Simulation summary

Br4HgLi2 in Aem2 | GGA-PBEsol | relative energy vs. I-42m ordering 16.56 meV/atom
BaAl4O7 in C2/c, +3.6% uniaxial strain along [001] | DD-r2SCANH | theoretical band-gap energy 7.50 eV
Cd3Pb3S2Se4 in P-3m1 | optB88-vdW (remark: doubtful: it includes the strain energy of another functional's geometry) | formation energy from the elements -0.58 eV atom⁻¹
Cl6KNa2Y in R3 | MN12-SX | theoretical band-gap energy 6.17 eV
BNi6Ti2 in Fm-3m | PET-OMat-S (machine-learned potential) | formation energy from the elements -0.35 eV atom⁻¹
Mn2Ni2PdPt in P4/mmm | GGA-PBEsol | cell parameter a 2.767 Å | c 10.13 Å | density ρ 11.32 g/cm³ | mean nearest-neighbour distance 2.528 Å | shortest Pd–X distance (X in the first shell) 2.673 Å | distance from palladium to the furthest atom in its first coordination sphere 2.767 Å
ScH3 in R-3c, at 10 GPa | AM05 | DOS near EF (about ±0.2 eV) 0.089 states/eV per atom
Fe3Pd4 in C2/m | PBEsol+SOC | magnetic moment 1.44 μ_B/atom
Sb2InSn in P4/mmm, -1% biaxial strain in the (001) plane | r2SCAN meta-GGA (remark: doubtful: the k-mesh, or the interpolation on it, may be too coarse) | DOS near EF (about ±0.2 eV) 0.482 states/eV per atom | mean carrier speed at the Fermi energy 8.838 10⁵ m/s
Fe3GeO4 in I-42m, on the lattice of Cu3GeO4 | TM | magnetic moment 1.30 μ_B/atom
Zn5In2S8 in I-4m2, +1.6% uniaxial strain along [110] | HSE06 hybrid DFT | cell parameter a 7.768 Å | c 10.95 Å | density ρ 4.088 g/cm³ | mean nearest-neighbour distance 2.347 Å | shortest S–X distance (X in the first shell) 2.314 Å | distance from sulfur to the furthest atom in its first coordination sphere 2.513 Å
lithium vanadium disulfide (LiVS2) in C2/m | GGA-PBEsol | cell parameter a 5.736 Å | unit-cell edge length b 3.291 Å | c 6.112 Å | density ρ 3.512 g/cm³ | mean nearest-neighbour distance 2.408 Å | β angle of the conventional unit cell 90.07 deg